Computed values

Compound & Space group & Case & Theory & Remark & Result \\
\hline
Sc4TiAs5 & I4/m & neutral As vacancy (next to 4 Sc and 2 Ti), 40-atom cell & DFT (PBEsol) & - & mean density of states in a window of roughly ±0.4 eV centred on E$_{F}$ 0.381 states/eV per atom \\
monoclinic iron(III) arsenate (0 1 0) surface & P2$_{1}$/c & 12.2 Å slab & DFT (PBEsol) & not the ground state & net magnetic moment μ 0.83 Bohr magnetons per atom \\
FeN$_{2}$ (iron pernitride) & Pnnm & - & r2SCAN+rVV10 & - & mean density of states in a window of roughly ±0.2 eV centred on E$_{F}$ 0.531 states/eV per atom \\
CoIn8 & P-62m & - & PET-OMat-S (machine-learned potential) & - & lowest zone-centre optic mode frequency (negative when imaginary) 41.39 cm-1 \\
In$_{5}$KS$_{8}$ & C2/m & neutral $\mathrm{Vac_{In}}$ (site 3 of 3), supercell of 28 atoms & HSE03 & doubtful: the cell, or its vacuum, may be too small for this result & calculated widest band gap in the vicinity of the Fermi level 1.368 eV; calculated HOMO-LUMO gap 0.607 eV; maximum site-projected spin moment 0.295 Bohr magnetons \\
NiIr$_{2}$ (1 0 0) surface & Immm & 12.1 Å slab & EV93 & - & mean density of states in a window of roughly ±0.2 eV centred on E$_{F}$ 1.388 states/eV per atom \\
Rh2Si & Pnma & (100) surface, 8.0 Å film & r2SCAN+rVV10 & - & vacuum work function 4.52 eV \\
Cs3KCl4 & Cmmm & neutral Cs-on-K antisite, 32-atom cell & hybrid DFT (HSE06) & - & calculated widest band gap in the vicinity of the Fermi level 6.150 eV; calculated HOMO-LUMO gap 6.150 eV \\
GaNi$_{4}$Fe$_{3}$ & Fmmm & - & DFT (r2SCAN) & - & average volume per atom 11.4 Å³ per atom \\
ZrTa2WC4 & - & (11-20) film, about 8 Å thick, with Hf for the outermost Ta & DFT (PBEsol) & - & mean density of states in a window of roughly ±0.2 eV centred on E$_{F}$ 0.403 states/eV per atom \\
ordered HfSe$_{0.5}$S$_{0.5}$Te & No. 12 & - & HSE06+D3(BJ) & doubtful: it includes the strain energy of another functional's geometry & energy of mixing ΔE$_{mix}$ (reference states: HfSTe and HfSeTe, both in space group P2/m) 3.418 meV/atom \\
Mo$_{2}$Na$_{8}$N$_{4}$SO$_{3}$ & P1 & - & PBEsol+DMFT & - & largest local d moment surviving at long times in the paramagnet 0.083 Bohr magnetons; maximum instantaneous local moment of a d shell 1.669 Bohr magnetons \\